First-principles data

Crystal	Case	Method	Restoring force on F at 6.6 fs [eV/Å]	Restoring force on F at 14.26 fs [eV/Å]	Restoring force on F at 23.14 fs [eV/Å]	Restoring force on F at 33.64 fs [eV/Å]	Restoring force on F at 47.14 fs [eV/Å]	Restoring force on F at 62.14 fs [eV/Å]
Si(110) with an on-top H monolayer (one per top Si) in which F replaces H at an areal density of 2.4 nm⁻²	recoil ejection of F from the surface, 7.028 eV F recoil perpendicular to and away from the surface, outermost site, 1 F–Si surface bond, cell area 1.25 nm², 0 K, one run	r²SCAN molecular dynamics	3.57	2.99	2.33	1.39	0.76	0.39